| Crystal | Case | Theory | Remark | Isotropic ¹⁷O hyperfine coupling [MHz] | Principal ¹⁷O hyperfine value (smallest in size) [MHz] | Principal ¹⁷O hyperfine value (middle in size) [MHz] | Principal ¹⁷O hyperfine value (largest in size) [MHz] |
|---|---|---|---|---|---|---|---|
| amorphous InGaZnO4 of low density (5.24 g/cm³) | O atom (neighbours Ga at 1.95 Å (which has 5 O), In at 2.17 Å (6 O), In at 2.19 Å (5 O), In at 2.20 Å (4 O); 3.11 Å from the defect) at an O vacancy holding one H (charge 0; as H on metal; the missing O was bonded to 1 In, 1 Ga and 1 Zn; nearest metals Zn at 2.1 Å, Ga at 2.2 Å, In at 2.3 Å, Zn at 2.8 Å and In at 3.0 Å) | HSE06 on r2SCAN geometries | not checked against measurements; a learned potential made the glass; this form is never the stable one in HSE06 | -76.4 | -66.0 | -66.4 | -96.7 |